Calculated properties

| compound | space group | theory | bulk elastic modulus [GPa] |
|---|---|---|---|
| VTi<sub>2</sub>C<sub>3</sub> | Immm | GGA-PBEsol | 288 |
| Ta2V2CN | P-3m1 | GGA-PBEsol | 254 |
| SrMg5Te6 | C2/m | MACE-MPA-0 (machine-learned potential) | 42 |
| Mg<sub>4</sub>Te<sub>3</sub>O | P-43m | GGA-PBEsol | 48 |
| KTlPb2Br6 | R3 | PET-MAD-S 1.6 (machine-learned potential) | 17 |
| TaS<sub>2</sub>IBr | P-1 | MACE-MPA-0+D3(BJ) (machine-learned potential) | 35 |
| Sc<sub>2</sub>Se<sub>3</sub> | R-3c | GGA-PBEsol | 71 |
| Ni<sub>5</sub>CoFe<sub>2</sub> | P2/m | EAM (force field) | 160 |
| Zr<sub>2</sub>NbCN<sub>2</sub> | Imm2 | GGA-PBEsol | 275 |
| SnIrRuTi | I-4m2 | GGA-PBEsol | 231 |
| TiCu | Pmma | GGA-PBEsol | 141 |
| V<sub>2</sub>ScYO<sub>8</sub> | I-4m2 | GGA-PBEsol | 146 |
| C2 Cu1 Li1 V4 | P-6m2 | PET-MAD-S 1.6 (machine-learned potential) | 117 |
| BiSc<sub>4</sub>Sb<sub>3</sub>S<sub>4</sub> | I4mm | PET-OMat-S (machine-learned potential) | 58 |
| ordered Ba<sub>0.5</sub>Ca<sub>0.5</sub>As<sub>6</sub> | Pm | GGA-PBEsol | 39 |
| ordered Ta<sub>0.5</sub>Nb<sub>0.5</sub>W | Fm-3m | r2SCAN meta-GGA | 251 |
| Mo<sub>3</sub>TiS<sub>5</sub>Te<sub>3</sub> | P3m1 | rVV10 | 48 |
| LiScCaS<sub>3</sub> | C2/m | PET-MAD-S 1.6 (machine-learned potential) | 64 |
| Pd8CuAu | Cmmm | PET-OMAD-S (machine-learned potential) | 191 |
| Zn<sub>5</sub>Ge | C2/m | PET-OMat-S (machine-learned potential) | 62 |
| Zn<sub>5</sub>MgSe<sub>2</sub>Te<sub>4</sub> | P3m1 | GGA-PBEsol | 51 |
| In<sub>2</sub>CO | R-3m | GGA-PBEsol | 131 |
| PbCaAg<sub>2</sub>Cl<sub>6</sub> | R3 | GGA-PBEsol | 38 |
| SnAl<sub>4</sub>Pt | P4/mmm | GGA-PBEsol | 89 |